Calculated properties

DFT (LDA) run on tetragonal Fe6AlGe (space group #123) finished: ΔHf = -0.2 eV per atom
hybrid DFT (HSE06) run on La2AgMg (space group Amm2) finished: ΔHf = -0.1 eV per atom